Simulation summary

When an inhibitor layer of butanethiol (bound by BuSH → C4H9S* + ½ H2) on bare (0001) face of ruthenium (0.6 molecules per nm² in a 1.57 nm² surface cell) is calculated with r²SCAN+rVV10, the mean S-Ru bond length to the surface is 2.30 angstrom, the mean Bader (QTAIM) charge of a molecule's largest adsorbed fragment is -0.26 e and the dipole moment change per cell with respect to the uninhibited surface (positive end outward = positive) is 0.64 e Å.